Q: What does r²SCAN give for a Ga atom (bonded to 5 O; 3.43 Å from the defect) at an O vacancy holding one H (charge -1; as H on metal; the missing O was bonded to 3 Ga; nearest metals Ga at 1.7 Å, Ga at 1.8 Å, Ga at 2.5 Å, Ga at 3.0 Å and Ga at 3.7 Å) in amorphous Ga<sub>2</sub>O<sub>3</sub> (remark: not checked against measurements; a learned potential made the glass; metals trap two of the electrons, and in HSE06 such forms are almost never as stable as charge +1; without the cell's charged background, about 0.2 eV higher per unit of positive charge; with the core hole its sign may differ)?
A: The ΔE<sub>B</sub>(Ga 1s, initial state) with respect to the pristine-film Ga average is -0.11 eV and the initial-state Ga 1s core-level binding energy shift relative to the same atom in the defect-free structure is 0.00 eV.

Q: What does r2SCAN+rVV10 give for ZrCl<sub>4</sub> on defective single-layer MoS<sub>2</sub> (unsupported), with 1 in 16 S sites of the top S layer vacant (undissociated, 0.72 molecules/nm²)?
A: The shortest nonbonded Zr···S distance between adsorbate Zr and surface S is 3.61 Å and the largest-magnitude change in Zr-Cl bond length on adsorption (signed) is 0.012 Å.

Q: What does ωB97M-V//ωB97X-D3(BJ) give for the gas-phase dissociation SeCl(OEt)⁺ → SeCl⁺ + OEt (remark: not checked against measurements; a structure keeps a stray imaginary mode)?
A: The fragmentation energy at 0 K is 3.02 eV.

Q: What does RPBE//rev-vdW-DF2 give for the decomposition PH<sub>2</sub>* → PH* + H* over Ni-terminated δ-Ni<sub>2</sub>Si(100), indexed with b < a < c (remark: not checked against measurements)?
A: The ΔE<sub>rxn</sub> (species adsorbed separately) is 0.20 eV.